Simulation summary

Q: What does HSEsol give for the In–vacancy complex (In(Hf)–V(O)) in m-HfO2 (lowest-energy structure taken separately for each charge) (remark: not checked against measurements)?
A: The lowest eigenvalue of the elastic dipole tensor in charge state -1, with the Fermi level at the VBM (positive for lattice expansion) is -0.6 eV, the middle of the three eigenvalues of the elastic dipole P, charge state q = -1, Fermi level pinned at the VBM, P > 0 for expansion is 1.8 eV and the largest eigenvalue of the defect force-dipole tensor at charge -1, with the Fermi level at the valence band edge (positive when the defect expands the lattice) is 3.5 eV.